Crystal	Space group	Theory	B0 [GPa]
AlAuPdTi	F-43m, No. 216	r²SCAN	165
Cu2MgLaSi2	P-3m1, No. 164	r²SCAN	95
AlGa4Mn	I4/mcm, No. 140	r²SCAN	71
Au2Pd2Sr3Si4	Immm, No. 71	r²SCAN	83
ThCuTlSe3	Cmcm, No. 63	r²SCAN+rVV10	38
Zr2CaN3	Immm, No. 71	r²SCAN	148
Ag2AlGeTe4	Pmn21	r²SCAN+rVV10	44
PtFe2O6	Pnnm, No. 58	r²SCAN+U	120
RuNiLaSrO6	Pc, No. 7	r²SCAN+U	161
Nb3TiB4	Pmm2, No. 25	r²SCAN	259
Ir9NiV2	P4/mmm, No. 123	r²SCAN	335
C4H14F2N2O10P2U2	P-1, No. 2	r²SCAN+rVV10	24
Al6YLa5	Immm, No. 71	r²SCAN	53
Ba2Pd4InGe3	P-4m2	r²SCAN	80
Ba2GdNbO6	Fm-3m	r²SCAN	145
InBa4P4	P4_2/nmc, No. 137	r²SCAN+rVV10	43